Simulation summary

ωB97M-V without VV10//ωB97X-D3(BJ) run on gaseous GeMeCl3, name: trichloro(methyl)germane finished: dipole moment = 2.66 D
r2SCAN ΔSCF on r2SCAN+rVV10 geometries run on uncovered (0001) face of ruthenium, surface Ru atom (bonded to H and 9 Ru, and to Si of the adsorbate; 0.1 Å above the adsorbate-free surface's top heavy atom) beside reacted SiH(NMe2)3 (split into C6H18N3Si (on Ru) and H (on Ru)), coverage 0.99 per nm² (remark: its lab check passed, but had no case like this; other products may be lower) finished: core-level Ru 3d5/2 binding energy (from the Fermi level, calibrated to one measured line) = 279.67 eV, core-level Ru 3d5/2 binding-energy shift (relative to the substrate's own line) = -0.33 eV, initial-state part of the Ru 3d5/2 shift (relative to the substrate's own line) = -0.38 eV, final-state (screening) part of the Ru 3d5/2 shift (relative to the substrate's own line) = 0.05 eV
r2SCAN + transition-state theory with a kT/h prefactor run on oxygen vacancy near the a-La2O3/a-SiO2 interface, 0.5 Å into the amorphous La2O3 from interface 1, total charge +2, reaction: H in the O vacancy + H on a nearby anion → the vacancy + H2 (remark: one path at one site in one model; more than one step, with one saddle converged; not checked against measurements) finished: log10 of the zero-point-corrected forward rate per second (at 125 °C) = -29.1, log10 of the zero-point-corrected forward rate per second (at 400 °C) = -11.7
RPBE-D3//r2SCAN+rVV10 run on AlMe3 adsorbed on β-Si3N4(0001) with 6.0 F and 6.0 NH per nm², coverage 0.67 per nm², reacted: split into AlC2H6F (with F from the surface, unbound) and CH3 (on Si), 1 Al-C bond opened (remark: not checked against measurements; counts from the monomer, though the vapour can be largely dimers; other products may be lower) finished: reactive adsorption energy from the gas (negative if exothermic) = -0.91 eV
r2SCAN-D4//ωB97X-D3(BJ) run on electron-impact ion-pair formation from gas-phase SiCl2I giving SiClI⁺ and Cl⁻ (remark: not checked against measurements) finished: thermochemical threshold energy at 0 K = 8.45 eV
harmonic transition-state theory on RPBE//rev-vdW-DF2 run on AlH3Cl(a) → AlH2Cl(a) + H(a) on NiAl(110)-Al/Ni finished: log10 of the forward rate constant in s⁻¹ (200 °C) = 12.7, log10 of the forward rate constant in s⁻¹ (300 °C) = 12.8, log10 of the forward rate constant in s⁻¹ (400 °C) = 12.8, log10 of the backward rate constant in s⁻¹ (300 °C, per site at unit coverages) = 11.7
optB88-vdW//r2SCAN+rVV10 run on amorphous HfO2 with 6.7 OH per nm², reaction Hf(NMe2)4 → HfC8H24N4(H)* (in which the surface's O-H bond parts, with what it took from the surface in brackets; Hf(NMe2)4 = tetrakis(dimethylamido)hafnium) at a full inhibitor layer of chlorotrimethylsilane (bound by SiMe3Cl + H* → SiC3H9* + HCl; 2.5 per nm²), 1.19 nm² cell (remark: not checked against measurements; one patch of a glass that a learned potential made) finished: transition-state energy (relative to the separated reactants) = -0.74 eV, activation barrier (from the adsorbed state) = 0.45 eV, shift of the transition-state energy by the inhibitor (inhibited less uninhibited surface, each at its best site) = 1.53 eV
RPBE//r2SCAN+rVV10 run on 2D MoS2 (one monolayer thick) after uptake of 11.5 Cl atoms per nm², reaction 1/2 Cl2(g) → Cl(surface), 1.40 nm² cell (remark: not checked against measurements; a rebuilt layer, which a real surface needn't reach) finished: mean reaction energy (from zero up to this coverage) = 0.32 eV, mean reaction energy (from 8.6 per nm² up to this coverage) = 0.18 eV
DFT-r2SCAN run on non-crystalline In–Ga–Zn oxide with [In]:[Ga]:[Zn] = 3:1:1, O atom (bonded to 2 In, 1 Ga and 1 Zn; 2.79 Å from the defect) at an O vacancy holding two H (charge 0; as two H on metals; the missing O was bonded to 2 In and 2 Zn; nearest metals Zn at 1.9 Å, In at 2.2 Å, Zn at 2.5 Å, In at 2.5 Å and Zn at 3.0 Å) (remark: not checked against measurements; a learned potential made the glass; with the core hole its sign may differ) finished: initial-state O 1s binding-energy shift (relative to its element's mean in the defect-free film) = 0.75 eV, initial-state O 1s binding-energy shift (relative to the same atom without the defect) = 0.34 eV
DFT-r2SCAN run on amorphous In2O3, O atom (bonded to 4 In; 2.53 Å from the defect) at interstitial H (charge -1; as a hydroxyl; nearest metals In at 2.6 Å, In at 2.7 Å, In at 2.7 Å, In at 3.2 Å and In at 3.2 Å) (remark: such values missed their lab check; a learned potential made the glass; it may ionize in a larger cell; metals trap two of the electrons, and in HSE06 such forms are almost never as stable as charge +1; includes a lasting rearrangement of the glass) finished: quadrupole coupling C_Q of ¹⁷O = 2.97 MHz, field-gradient asymmetry η = 0.71
ωB97M-V//PBE0-D3(BJ) run on gas-phase reaction Ta(O)Me3 → Ta(O)Me2 + Me finished: bond dissociation enthalpy at 298 K = 341.2 kJ/mol, Gibbs energy of reaction at 298 K and 1 bar = 295 kJ/mol, Gibbs energy of reaction at 500 K and 1 bar = 262 kJ/mol, Gibbs energy of reaction at 700 K and 1 bar = 228 kJ/mol
r2SCAN+rVV10 run on I2 adsorbate on a hydroxylated α-Al2O3(0001) surface with a bridging OH coverage of 15.3 per nm², coverage 0.73 per nm², intact finished: shortest bond from adsorbate I to surface O = 2.52 Å, shortest hydrogen bond (O-H···I, from the surface's H to the acceptor) = 2.83 Å, largest change in I-I bond length on adsorption = 0.082 Å
r2SCAN + T-matrix and Boltzmann transport run on cubic C in Fd-3m, #227, interstitial Cl atom, charge -1, no free-carrier scattering, 1e20 defects/cm³ (remark: this method missed its lab check on dopants that give free carriers) finished: lattice thermal conductivity at 300 K (with only the defect's force-constant change, as if it had no mass) = 873 W/(m K)
transition-state theory on r2SCAN+rVV10 run on amorphous SiO2 with 4.1 OH per nm², reaction O-H* + Hf(MeCp)2Me(OMe) → O-Hf(MeCp)2(OMe)* + CH4 (Hf(MeCp)2Me(OMe) = methoxo(methyl)bis(methylcyclopentadienyl)hafnium), 1.45 nm² cell, gas at 10 Pa (remark: this method missed its lab check on sticking probabilities; a lower path may exist; one patch of a glass that a learned potential made; the reference surface relaxed to a lower form; the slab has a lower form; with estimated vibrations) finished: Arrhenius activation energy of the reaction from the adsorbed state (250 °C) = 0.74 eV, log10 of the prefactor of the reaction from the adsorbed state in s⁻¹ (250 °C) = 12.4, log10 of the rate constant of the reaction from the adsorbed state in s⁻¹ (250 °C) = 5.2, log10 of the reverse rate constant in s⁻¹ (250 °C) = -6.2, log10 of the reaction probability per collision (250 °C) = -0.8
LAK ΔSCF on r2SCAN geometries run on m-HfO2(010) with TiN(001) top and bottom electrodes and 3.7 additional O atoms per nm², Ti atom (bonded to 1 O at 1.92 Å, 4 N at 1.94 to 2.13 Å and 1 F at 2.33 Å; bonded to the added F; in the electrode's outer plane) at F on N's site (in the electrode's outer plane) in a stack (remark: atoms' shifts narrowly missed their lab check; one small model of the interface) finished: core-level Ti 2p3/2 binding energy (from the Fermi level, calibrated to one measured line) = 455.49 eV, core-level Ti 2p binding-energy shift (relative to the mean line inside the electrode without the defect) = 0.66 eV
HSE06 (relaxed in HSE06) run on amorphous InGaZnO4 with one added water molecule (intact or forming two hydroxyl groups), Fermi level at the conduction band minimum, against water vapour (remark: a learned potential made the glass; not checked against measurements, and a related check on crystals missed; without dispersion) finished: standard deviation over sites beside voids of the formation energy (charge 0, as two hydroxyls) = 0.31 eV, standard deviation over sites beside voids of the formation energy (charge 0, as a whole molecule) = 0.22 eV
rev-vdW-DF2 run on elementary step Al(CH3)2Cl2* → Al(CH3)2Cl* + Cl* on the Al-terminated (110) surface of γ-TiAl (remark: this method puts whole depositions too far uphill) finished: reaction energy (each species adsorbed separately) = -0.02 eV
ωB97M-V run on the gas-phase reaction Cu(iPr-amd)2 + H2O → Cu(OH)(iPr-amd) + HiPr-amd, iPr-amd: N,N'-diisopropylacetamidinato (remark: not checked against measurements; the saddle lies below the separated products; the reactants first form a complex; the barrier from the reactants' complex may be much higher) finished: activation enthalpy at 298 K (one step, from separated reactants) = -34.8 kJ/mol, Gibbs energy of activation at 298 K and 1 bar (one step, from separated reactants) = 15 kJ/mol, Gibbs energy of activation at 500 K and 1 bar (one step, from separated reactants) = 49 kJ/mol, Gibbs energy of activation at 700 K and 1 bar (one step, from separated reactants) = 82 kJ/mol, activation entropy at 298 K and 1 bar (one step, from separated reactants) = -168 J/(mol K)
r2SCAN+rVV10 run on rutile TiO2 with 1 Al for Ti and 1 F for O in 8 formula units, lowest arrangement found, (110) film at 0% biaxial strain, space group Cm (remark: not checked against measurements) finished: effective coordination number of Ti = 5.7, largest displacement of Ti from its ideal site = 0.22 Å, largest displacement of O from its ideal site = 0.08 Å, largest displacement of F from its ideal site = 0.09 Å
transition-state theory on PBE0-D3(BJ) run on the gas-phase reaction InCl2(NHEt) → InHCl2 + HN=CHMe (remark: not checked against measurements) finished: log10 of the high-pressure rate constant in s⁻¹ (200 °C) = -3.3, log10 of the high-pressure rate constant in s⁻¹ (300 °C) = -0.4, log10 of the high-pressure rate constant in s⁻¹ (400 °C) = 1.7
scalar-relativistic r2SCAN run on an isolated pair of neutral P and Co atoms, lowest electronic state found, relative to the separate atoms (remark: not checked against measurements) finished: interaction energy (0.2 Å apart) = 7737.5 eV, interaction energy (0.25 Å apart) = 4901.7 eV, interaction energy (0.3 Å apart) = 3199.5 eV, interaction energy (0.35 Å apart) = 2171.0 eV, interaction energy (0.4 Å apart) = 1513.1 eV, interaction energy (0.45 Å apart) = 1083.4 eV
DFT-HSE06 run on monoclinic Ga2O3, Ce atom occupying a Ga lattice site, on the 4i site with 6 O neighbours at a mean 2.00 Å (remark: less sure for a partly filled d or f shell; the host's gap may be too narrow; not checked against measurements) finished: transition level above valence band (+1/0) = 3.26 eV, transition level below conduction band (+1/0) = 0.96 eV
PBEsol on rescaled r2SCAN geometries run on hexagonal Os in P6_3/mmc, #194, free-standing [10-10] NW (diameter 1.16 nm), 36 atoms per repeat (remark: not checked against measurements) finished: excess energy over the bulk crystal (0 K) = 1.276 eV/atom, excess energy per nominal surface area (0 K) = 4.27 J/m²
HSE06 on r2SCAN geometries run on non-crystalline In–Ga–Zn oxide with [In]:[Ga]:[Zn] = 5:1:6, Zn atom (neighbours O at 1.86, 1.95 and 1.98 Å; H at 1.75 Å; nearest metal Zn at 2.60 Å; 1.75 Å from the defect) at an O vacancy holding one H (charge 0; as H on metal; the missing O was bonded to 2 In and 2 Zn; nearest metals Zn at 1.9 Å, Zn at 2.1 Å, In at 2.1 Å, In at 2.3 Å and In at 3.7 Å) (remark: not checked against measurements; a learned potential made the glass; the isotropic part lacks core polarization; this form is never the stable one in HSE06) finished: isotropic ⁶⁷Zn hyperfine coupling = 5.6 MHz, principal ⁶⁷Zn hyperfine value (smallest in size) = 1.2 MHz, principal ⁶⁷Zn hyperfine value (middle in size) = -1.7 MHz, principal ⁶⁷Zn hyperfine value (largest in size) = 17.5 MHz
r2SCAN-D4//ωB97X-D3(BJ) run on electron-induced loss of a singly charged oxygen cation from gas-phase POCl2 leaving neutral PCl2 and 2 free electrons (remark: not checked against measurements) finished: thermochemical threshold energy at 0 K = 18.70 eV
PBE0-D3(BJ)/SMD//B3LYP-D4 run on HCl-mediated Si–O bond scission in the SiO2 model cluster Si(OH)3-OSi(OH)3 in water, 3 further explicit waters, etchant at 1 mol/L, its parts already together, an alternative to the lowest path found, direct path with no adduct (remark: this method missed its lab check) finished: Gibbs energy barrier at 25 °C (largest rise from the reactants or any minimum reached first) = 94.2 kJ/mol
scalar-relativistic Hartree-Fock run on single gas-phase pair of neutral V and Ir atoms, lowest electronic state found, head-on collision, by centre-of-mass energy (remark: not checked against measurements; lacks spin-orbit coupling, which matters here) finished: distance of closest approach (at 10 eV) = 1.544 Å, distance of closest approach (at 30 eV) = 1.309 Å, distance of closest approach (at 100 eV) = 1.066 Å
DFT-PBEsol run on (Lu, Nb):HfO2, antipolar orthorhombic Pbca, Lu/(all cations) = 3.12%, Nb/(all cations) = 3.12%, stress-free, one quasi-random Hf30LuNbO64 cell (remark: not checked against measurements) finished: shortest edge of the pseudocubic cell = 4.992 Å, middle edge of the pseudocubic cell = 5.048 Å, longest edge of the pseudocubic cell = 5.219 Å
rev-vdW-DF2 with HSE06 band edges run on rutile TiO2 in P42/mnm, Al on Ti's site, with the pure elements as reservoirs (remark: not checked against measurements) finished: formation energy with Fermi level in mid gap = 1.31 eV, most stable charge with Fermi level in mid gap = -1 e
r2SCAN+rVV10 run on zinc-doped ZrO2 in the polar Pca2_1 phase, Zn on 3.12% of cation sites with compensating V_O on 1.56% of O sites, stress-free, one quasi-random Zr31ZnO63 cell (remark: not checked against measurements) finished: Hill bulk modulus = 202 GPa, Hill shear modulus = 101 GPa
DFT-r2SCAN run on cubic AlNb3 in Pm-3n, #223, Nb vacancy defect (remark: the lattice has imaginary phonons in one or more functionals) finished: relaxation volume (216-site supercell) = -6.3 Å³, distance from the vacant site to the nearest Nb atom = 2.38 Å
DFT-r2SCAN run on oxygen vacancy near the a-Al2O3/a-InGa3Zn2O8 interface, 4.0 Å into the amorphous InGa3Zn2O8 from interface 1, at a site bonded to 2 Ga + 1 In, Fermi level at the VBM of amorphous InGa3Zn2O8, against O2 molecules (remark: one site in one model; a nearby site is lower; a lower state of another sort isn't counted; not converged with the cell's size; a lower structure may be missing; not checked against measurements) finished: formation energy (charge +2) = 1.12 eV